| crystal | case | functional | remark | nuclear quadrupole coupling constant C_Q of ¹⁷O [MHz] |
|---|---|---|---|---|
| InGaZnO4 (amorphous, quench rate = 3 K/ps) | O atom (bonded to 2 Ga and 1 Zn; 2.80 Å from the defect) at an O vacancy (charge +2; the missing O was bonded to 2 In and 1 Ga; nearest metals In at 2.5 Å, In at 2.6 Å, Ga at 2.6 Å, Ga at 3.2 Å and Zn at 3.2 Å) | HSE06 on r²SCAN geometries | such values missed their lab check; a learned potential made the glass | 5.49 |